Crystal  Symmetry  Theory  Elastic shear modulus [GPa]  Young modulus [GPa]
PbCu3Mg3Cd2V6O24  P1  r2SCAN+U  34  92